Simulation summary

methylated amorphous SiO2 with 2.8 × 10¹⁴ Si-CH3/cm² and 1.4 × 10¹⁴ OH/cm² (SiOCH model), reaction O-H* + BuCN → O-(BuCN·H)* (BuCN = pentanenitrile), 10 Pa gas pressure, 1.45 nm² cell
functional: transition-state theory on HSE06-D3(BJ)//r²SCAN+rVV10
remark: r2SCAN+rVV10 missed its lab check on sticking probabilities; one patch of a glass that a learned potential made; the product can fall back, so it assumes a further step that takes 1 s; the slab may have a lower form
log10(net TOF / s⁻¹) at 150 °C, without competing reactions: -16.5
log10(net TOF / s⁻¹) at 250 °C, without competing reactions: -13.6
log10(net TOF / s⁻¹) at 350 °C, without competing reactions: -11.5
log10(net TOF / s⁻¹) at 450 °C, without competing reactions: -10.3